Calculated properties

Within GGA-PBEsol, a neutral Mo-on-W antisite in W2Mo (P-3m1) (27-atom cell) is found to have a N(E) within ~0.4 eV of E$_F$ of 0.530 states/eV per atom.
Within GGA-PBEsol, Ag substituting for Pt (next to 4 Fe and 8 Ni) in Fe4Pt5Ni7 (P-4m2) (10% Ag) is found to have a N(E) within ~0.4 eV of E$_F$ of 0.909 states/eV per atom, a spin polarization near E$_F$ of -53.06 %, a total magnetic moment per cell of 37.47 μ_B and a highest spin magnetic moment among all atomic sites of 3.072 μ_B.
BaYCu₂O₅ (P4/mmm, no. 123) was studied in GGA-PBE, where its N(E) within ~0.4 eV of E$_F$ equals 0.449 states/eV per atom.
Within LDA+SOC, NbMoW2S3Se5 (Pm) is found to have a N(E) within ~0.4 eV of E$_F$ of 0.249 states/eV per atom.